anatase TiO<sub>2</sub> with 1 O replaced by S in a supercell of 16 formula units, stress-free, space group P1, the ideal anatase cell's axes a ≤ b by PBEsol on r2SCAN+rVV10 geometries (remark: this method missed its lab check; functionals give different space groups) → optical permittivity along a 6.90, optical permittivity along b 7.27, optical permittivity along c 6.52